Calculated properties

At the PET-OMat-S (machine-learned potential) level, monoclinic Ge2PbTe3 (P21/m) (remark: without LO-TO splitting) shows an ω_max(Γ) of 158 1/cm. At the PBEsol level, cubic Cs3Te4V (I-43m) (remark: without LO-TO splitting) shows an ω_max(Γ) of 308 1/cm. According to HSE06, hexagonal NiSb2V (P63/mmc) (remark: without LO-TO splitting) has an ω_max(Γ) of 289 1/cm. At the PET-OMat-S (machine-learned potential) level, monoclinic Mn2O7V2 (C2/c) (remark: without LO-TO splitting) shows an ω_max(Γ) of 923 1/cm. At the PBEsol level, monoclinic O10P2Pb2U (C2/m) (remark: without LO-TO splitting) shows an ω_max(Γ) of 1069 1/cm. At the MACE-MPA-0 (machine-learned potential) level, orthorhombic HgMg2Se4Sn (Pmm2) (remark: without LO-TO splitting) shows an ω_max(Γ) of 196 1/cm. At the LDA level, tetragonal Cu2FePt (I-4m2) (remark: without LO-TO splitting) shows an ω_max(Γ) of 256 1/cm. At the PET-OMAD-S (machine-learned potential) level, tetragonal Ag4Ba2Ge3In (P-4m2) (remark: without LO-TO splitting) shows an ω_max(Γ) of 171 1/cm. At the PBEsol level, monoclinic Cu4PdSn (C2) (remark: without LO-TO splitting) shows an ω_max(Γ) of 237 1/cm. According to PET-OMat-S (machine-learned potential), cubic Co2MgZr (Fm-3m) (remark: without LO-TO splitting) has an ω_max(Γ) of 311 1/cm. According to PBEsol, tetragonal Ag8Zr (I4/mmm) (remark: without LO-TO splitting) has an ω_max(Γ) of 177 1/cm. At the rev-vdW-DF2 level, trigonal Re2SSe3 (P3m1) (remark: doubtful: it relaxed to a cell whose proportions differ from the given one's by over 8%; without LO-TO splitting) shows an ω_max(Γ) of 357 1/cm.